Computed values

Cu2ZnGa in Fm-3m / DFT (r2SCAN) / shear modulus: 40.0 GPa / E: 109 GPa / Poisson's coefficient ν: 0.36 / density: 8.55 g/cc / bulk modulus (K): 133 GPa / universal anisotropy index A^U: 10
Bi2MgZrO6 in R3, No. 146 / DFT (r2SCAN) / shear modulus: 33.7 GPa / E: 89.2 GPa / Poisson's coefficient ν: 0.32 / density: 7.63 g/cc / bulk modulus (K): 81.5 GPa / universal anisotropy index A^U: 3.9